DFT results

Calculations on the recoil ejection of MgF from the surface of initially bare MgO(100), with O replaced by 2 F at 2.8 per nm² (kick along the outward normal to the group MgF as a whole with ligands that it shared with its neighbours, which has 3 Mg-F and 1 F-Mg bonds to the surface and whose Mg is outermost, 1.41 nm² cell at 0 K, one trajectory after a recoil of 15.66 eV) with r2SCAN molecular dynamics yield a force pulling the MgF back (at 55.77 fs) of 2.73 eV/Å, a force pulling the MgF back (at 68.11 fs) of 2.23 eV/Å, a force pulling the MgF back (at 83.94 fs) of 1.48 eV/Å and a force pulling the MgF back (at 100.04 fs) of 0.66 eV/Å.